DFT results

- O vacancy in the vicinity of the a-InGa3Zn2O8/a-Al2O3 interface, at a depth of 5.2 Å in amorphous Al2O3 from interface 1, 4-fold coordinated by Al: TASK (remark: one site in one model; one charge is only metastable; the same calculation in HSE06 missed its lab check) transition level above valence band of amorphous InGa3Zn2O8 (+1/0) 3.14 eV
- V_O + 2 F near the a-HfO2/a-InGa3Zn2O8 interface, z = 1.0 Å into amorphous HfO2, with z = 0 at interface 1: HISS (remark: one site in one model; the same calculation in HSE06 missed its lab check) transition level above valence band of amorphous InGa3Zn2O8 (+2/0) 1.45 eV